r2SCAN+rVV10//rev-vdW-DF2 predicts that Ru(PF$_3$)$_4$ on CsCl-type RuSi(110) terminated by both Ru and Si (remark: the same calculation in rev-vdW-DF2 missed its lab check) has an E$_f$ (vs. Ru(s), HF(g), PH$_3$(g), H$_2$(g)) of -10.22 eV.
rev-vdW-DF2 predicts that cyclo[C(CH2)CHCHCHCHCH] adsorbed on Mo(110) precovered with 9.1 O per nm² (1.75 nm² cell) (remark: this method missed its lab check on clean surfaces) has an E$_f$ (vs. CH$_4$(g), H$_2$(g)) of 5.56 eV.
DFT-r2SCAN gives the O-site F dopant in amorphous InGaZnO (In/Ga/Zn = 3/1/2) (O site originally coordinated by Ga (1.95 Å) and three In (2.08, 2.19, 2.27 Å), E$_F$ at the CBM, referenced to ½F$_2$ and ½O$_2$) (remark: a learned potential made the glass; not checked against measurements; one site in one model; in a larger cell the conduction band may take its electrons) a defect formation energy, q = -1 of 0.07 eV.
HSE06 (relaxed in HSE06) gives the O-site F dopant in amorphous InGaZnO (In/Ga/Zn = 2/3/1) (for E$_F$ at the conduction band minimum and ½F$_2$ and ½O$_2$ reservoirs, at the oxygen site formerly bound to gallium at 1.95 and 2.12 Å and indium at 2.13 and 2.30 Å) (remark: a learned potential made the glass; not checked against measurements; one site in one model) a defect formation energy, q = +1 of -0.61 eV and a defect formation energy, q = -1 of 0.17 eV.